## quartz (SiO2) (P3_221, #154), Pd substitutional on Si, N↑ − N↓ equivalent to 1 μB at q = +1 and 2 μB at q = 0
HSE06 + one-dimensional multiphonon theory results
remark: the spin is unsure; a lower state was found; such values missed their lab check badly, and real capture can be far faster
hole capture cross-section σp at 300 K via direct multiphonon emission, defect charge q = 0 before capture: 1.3e-15 cm²
hole capture cross-section σp at 150 K via direct multiphonon emission, defect charge q = 0 before capture: 1.9e-15 cm²
hole capture cross-section σp at 450 K via direct multiphonon emission, defect charge q = 0 before capture: 9.7e-16 cm²
hole trapping coefficient at 300 K via direct multiphonon emission, trap charge state 0 prior to capture: 7.3e-09 cm³/s
Ea of the hole-capture cross-section σp(T) around 300 K (initial charge state q = 0): -0.02 eV

## zinc-blende InAs, F interstitial defect, BTE-RTA, T = 300 K, q = -1, n_def = 1e20 cm⁻³, carrier-phonon scattering not included
PBEsol (partly with r2SCAN force constants) + T-matrix and Boltzmann transport results
remark: the same calculation in r2SCAN missed its lab check on dopants that give free carriers; the defect's scattering is probably a little low; the host's gap nearly or wholly closes in this functional
phonon frequency at 50% thermal conductivity accumulation: 0.93 THz
phonon mean free path at 50% cumulative thermal conductivity: 330 nm

## amorphous In-Ga-Zn oxide (In:Ga:Zn = 1:3:2), Ga atom (bonded to 5 O at 1.88 to 2.04 Å), defect-free, quenched sample 7
LAK on r2SCAN geometries results
remark: such values missed their lab check; a learned potential made the glass
⁷¹Ga C_Q: -18.4 MHz

## gas-phase ion-pair formation e⁻ + SbCl2(NHMe) → SbCl(NHMe)⁺ + Cl⁻ + e⁻
r2SCAN-D4//ωB97X-D3(BJ) results
remark: not checked against measurements
minimum energy thermochemically required for the reaction at 0 K: 6.93 eV

## ligand dissociation step *Hf(N(CH3)2)4 → *Hf(N(CH3)2)3 + *N(CH3)2 over the Hf–N-terminated HfN (100) facet
rev-vdW-DF2 results
remark: the program warned about an electronic state
length of the breaking Hf-N bond in the transition state: 3.54 Å
imaginary frequency of the transition state (magnitude, rigid slab): 137 1/cm
Bader charge on the adsorbate in the transition state (net): -0.86 e
ZPVE correction to the forward barrier height: -0.06 eV

## elementary step Ir(C2H5)(CO)3* + * → Ir(CO)3* + C2H5* on Ir(111)
harmonic transition-state theory on RPBE//rev-vdW-DF2 results
remark: a ligand is bound by another atom than usual; the barrier may be far too high, as the path may not begin at the reactant's lowest pose
log10 k_fwd (s⁻¹) at 200 °C: -1.4
log10 k_fwd (s⁻¹) at 300 °C: 1.3
log10 k_fwd (s⁻¹) at 400 °C: 3.2

## Mo(110)-(2×1)-O (θ = 1/2, 3-fold hollow sites), C atom (in C6H16NSi; bonded to H, N and 2 C; one of 2 alike) of reacted SiH3(NiPr2) (split into C6H16NSi (on O) and H (on Mo)), surface coverage 0.89 nm⁻²
r2SCAN ΔSCF on r2SCAN+rVV10 geometries results
remark: not checked against measurements; other products may be lower; the hole is probably overscreened in this small cell
core-level C 1s binding-energy shift (relative to C bonded to H, N and 2 C in gaseous SiH3(NiPr2), after adding the adsorbate-free surface's work function): -0.44 eV
final-state (screening) part of the C 1s shift (relative to C bonded to H, N and 2 C in gaseous SiH3(NiPr2), after adding the adsorbate-free surface's work function): -1.39 eV

## clean m-HfO2(-111), cell area 1.31 nm²
HSE06//r2SCAN+rVV10 results
valence band maximum of the slab relative to vacuum: -7.53 eV
vacuum-aligned CBM energy of the slab: -1.91 eV

## Si-I, S-O pair (S_Si–O_i), charge 0, atom: S with 3 Si at 2.20 to 2.65 Å and 1 O at 2.65 Å, part of the defect
r2SCAN ΔSCF results
remark: such values missed their lab check, which had only other elements; one k-point can split like atoms by about 0.3 eV
initial-state contribution to the S 2p core-level shift relative to substitutional S on the Si site in charge state 0: -1.22 eV

## otherwise H-covered 4H-SiC(0001) with bilayer steps, reaction PH3(g) → PH2* + H* (dissociative adsorption; PH2 goes to the Si atom and H to the C atom) at an atom of a step's edge and a top atom bonded to it (bare C and bare Si), 2.62 nm² cell
rev-vdW-DF2//r2SCAN+rVV10 results
remark: not checked against measurements
E_ads before reaction (negative = bound): -0.96 eV
reaction energy from separated reactants to product: -3.00 eV

## P21/c HfO2 co-doped with 6.25% Al and 3.12% Ce on the cation sublattice, charge-compensated by vacancies on 1.56% of O sites, zero stress, one Hf29Al2CeO63 special quasirandom structure (SQS)
r2SCAN+rVV10 results
remark: not checked against measurements
energy relative to the polar o-phase (Pca2_1): -31.5 meV per formula unit

## a 5-atom Mo cluster on Ti(0001), lowest form found, unreacted with the surface
RPBE results
remark: the same calculation in r2SCAN+rVV10 missed its lab check; the slab's magnetism may be an artefact
Eb/n relative to isolated adatoms (positive = attractive): 0.65 eV
formation energy per atom with respect to bulk metal: 0.81 eV
per-atom atomization energy of the supported cluster, to free atoms and the bare surface: 4.84 eV

## single Mo adatom on the Ru(0001) surface whose outermost layer is one-quarter Sb
RPBE results
remark: the same calculation in r2SCAN+rVV10 missed its lab check on metal adatoms; the added element's arrangement is assumed
Eb of the adatom relative to the free atom (negative = bound): -4.021 eV

## CH3C(CH)CH2* → CH3C(CH)CH* + H* on Al/Ir-terminated IrAl(110)
r2SCAN+rVV10//rev-vdW-DF2 results
remark: not checked against measurements
ΔE_rxn (species adsorbed separately): -0.33 eV

## the aqueous cleavage of the Si-Si bond of SiHF2-SiH3 (a cluster model of silicon) by F⁻, 3 further explicit waters, etchant at 1 mol/L, associative path
PBE0-D3(BJ)/SMD//B3LYP-D4 results
remark: this method missed its lab check
Gibbs free energy of intermediate 3 (bond cleaved, new group on the central atom) relative to the separated reactants at 25 °C: 31.8 kJ mol⁻¹
relative Gibbs energy of the post-reaction complex (25 °C, separated reactants as zero): -109.5 kJ mol⁻¹

## single O-for-Ti substitution 1.0 Å under the terminating Si plane of C54 TiSi2(111), indexed with a < b < c, O off-site after relaxation
r2SCAN+rVV10 on rescaled rev-vdW-DF2 geometries results
remark: the same calculation in rev-vdW-DF2 missed its lab check on pure metals; the clean surface is partly reconstructed
reaction energy for substituting O for Ti, consuming H2O(g) and releasing H2(g) and Ti(s): 1.33 eV
segregation energy E_seg with respect to the same type of site at a depth of 4.7 Å (negative if this site is favoured): -2.27 eV

## gas-phase reaction BH2(OH) → BH + H2O
transition-state theory on r2SCAN-D4//PBE0-D3(BJ) results
remark: not checked against measurements; the saddle lies below the separated products; the program warned about an electronic state
common logarithm of the unimolecular rate coefficient in the high-pressure limit (s⁻¹), 200 °C: -39.2
common logarithm of the unimolecular rate coefficient in the high-pressure limit (s⁻¹), 300 °C: -29.4
common logarithm of the unimolecular rate coefficient in the high-pressure limit (s⁻¹), 400 °C: -22.5

## bare Cu(111), bis(ethylcyclopentadienyl)ruthenium adsorbed on a full inhibitor layer of ethanol (bound by EtOH → C2H5O* + ½ H2; 4.7 per nm²), 1.48 nm² cell
r2SCAN+rVV10 results
remark: not checked against measurements
energy change on adsorption of the intact molecule (negative if bound): -0.58 eV

## Langmuir–Hinshelwood reaction of TaCl5* with H* yielding TaCl4* and HCl* on N-terminated epsilon-TaN(10-11)
rev-vdW-DF2 results
remark: this method missed its lab check; a much lower path may exist; probably too high; only an estimate, as no saddle converged; a reactant or product has no intact minimum
transition-state energy relative to the separately adsorbed reactants: 2.29 eV

## gaseous CoCp(CO)2
ωB97M-V//PBE0-D3(BJ) results
ground-state spin multiplicity: 1

## diffusion of the Mo vacancy along the (211) twin boundary in C11b MoSi2
GGA-PBEsol results
remark: not checked against measurements
segregation energy referenced to the identical defect in bulk MoSi2 (negative values favor segregation): -0.58 eV

## wurtzite AlN (P6_3mc, #186), Ge-Si pair (Ge_Al–Si_Al), charge 0, Cs symmetry, local vibrational mode: the only one, mainly a stretch of N-Si
r2SCAN meta-GGA results
harmonic vibrational frequency shift on substituting ³⁰Si for the defect's ²⁸Si: -4.5 1/cm
harmonic ¹⁴N → ¹⁵N isotope shift for an N atom 1.71 Å from the defect Si atom: -21.1 1/cm

## bare (010) surface plane of NiSi (Pnma indexing, shortest cell edge along b), tricarbonyl(trimethylenemethane)ruthenium adsorbed, supercell area of 1.13 nm²
r2SCAN+rVV10 results
remark: a lower, reacted state exists; the adsorbed molecule has a nearly broken bond; the slab has a lower form
supercell dipole moment change due to adsorption, positive when the positive end points to the vacuum: 0.20 e Å
adsorbate-induced work function shift: -0.32 eV
ZPE correction to E_ads: -0.01 eV
ΔS_ads^harm at 250 °C, 1 bar: -221 J/(mol K)

## gaseous AlMe2(PH3)⁻, anion of: dimethyl(phosphine)aluminium
ωB97M-V//ωB97X-D3(BJ) results
spin multiplicity of the ground state: 1

## Σ5 (430)/(100)[001] asymmetric tilt grain boundary in fcc Au
PBEsol+SOC + Landauer transport results
remark: the same calculation in r2SCAN missed its lab check
RA product: 0.322 fΩ m²
average electron reflection coefficient, incident from the (430) grain: 23.4 %
average electron reflection coefficient, incident from the (100) grain: 20.7 %
Landauer conductance divided by cross-sectional area: 0.6852 ×10¹⁵ S/m²

## one Co atom on free-standing monolayer h-BN with a single B vacancy, at 2% biaxial tension, adsorption geometry, 71-atom sheet under periodic boundary conditions
HSE06+rVV10 on r2SCAN+rVV10 geometries results
highest occupied eigenvalue aligned to the electrostatic vacuum potential on the atom's side: -6.51 eV
bottom empty electronic level, measured from the vacuum level on the side where the atom sits: -3.29 eV

## the aqueous cleavage of the Si-O bond of Si(OH)3-OB(OH)3⁻ (a cluster model of borosilicate glass) by water, 3 further explicit waters, in pure water, associative path
ωB97M-V/SMD//B3LYP-D4 results
remark: this method missed its lab check
G_rel of the reactant complex (RC) at 25 °C, with the infinitely separated reactants set to zero: -3.0 kJ mol⁻¹
Gibbs free energy of the first intermediate (adduct) relative to the separated reactants at 25 °C: 72.0 kJ mol⁻¹
ΔG(TS2, 2 H transfers) vs. separated reactants at 25 °C: 102.7 kJ mol⁻¹
ΔG(separated reactants → adduct Int2) at 25 °C: 47.1 kJ mol⁻¹
ΔG(TS3, Si–O cleavage) vs. separated reactants at 25 °C: 50.0 kJ mol⁻¹
relative Gibbs energy of the post-reaction complex (25 °C, separated reactants as zero): 4.6 kJ mol⁻¹

## bare, unpassivated (100) TiN, Hf atom (in C6H18HfN3; bonded to 3 N, and to N of the surface) of the adsorbed product of the step Hf(NMe2)4 → Hf(NMe2)3* + NMe2*, surface coverage 0.86 nm⁻²
PBEsol ΔSCF on r2SCAN+rVV10 geometries results
remark: not checked against measurements; the program warned about the relaxation's electronic state; the product may have lower forms; less sure for a transition metal in a compound
core-level Hf 4f7/2 binding-energy shift (relative to Hf bonded to 4 N in gaseous Hf(NMe2)4, after adding the adsorbate-free surface's work function): -1.74 eV

## unsupported (010) nanosheet comprising 2 cationic layers of orthorhombic Pca21-ZrO2, polar axis along c, 2 H2O adsorbed on each surface per 27 Å² cell
HSE06 on r2SCAN+rVV10 geometries results
remark: not checked against measurements; sensitive to the arrangement of H
size of the vacuum-level shift from one face to the other: 0.00 eV

## c-C(CHCH3)CHCHCHCH on CoAl(110) with mixed Al/Co termination
r2SCAN+rVV10//rev-vdW-DF2 results
remark: the same calculation in rev-vdW-DF2 missed its lab check on binding energies; the slab's lower magnetic state isn't used
Gibbs free energy change on adsorption (harmonic) at 200 °C and 10 Pa: -1.40 eV
Gibbs free energy change on adsorption (harmonic) at 300 °C and 10 Pa: -1.11 eV
Gibbs free energy change on adsorption (harmonic) at 400 °C and 10 Pa: -0.82 eV

## SiHBr3 adsorbed on W(110)
optB88-vdW//rev-vdW-DF2 results
remark: the same calculation in rev-vdW-DF2 missed its lab check on binding energies; some starts fell apart, so it may be short-lived
Gibbs free energy change on adsorption (harmonic) at 200 °C and 10 Pa: 0.34 eV
Gibbs free energy change on adsorption (harmonic) at 300 °C and 10 Pa: 0.59 eV
Gibbs free energy change on adsorption (harmonic) at 400 °C and 10 Pa: 0.84 eV

## gaseous PH(OMe)⁺, singlet, cation of: hydrido(methoxo)phosphorus
ωB97X-D3(BJ) results
energy of zero-point vibrations: 1.406 eV
harmonic wavenumber of the lowest-frequency vibration: 163 1/cm
highest harmonic vibrational frequency: 3227 1/cm